DFT results

Task: estimate the rev-vdW-DF2 result for IrF$_6$(ads) on F-precovered Ir(211) with an F areal density of 11.0 × 10^14 cm⁻² (1.09 nm² cell) (remark: the layer rearranges into a higher form than its reference, and a lower one may exist).
Answer: shortest adsorbate-to-substrate F–Ir bond distance 2.10 Å and longest iridium-fluorine bond length in the adsorbate 2.00 Å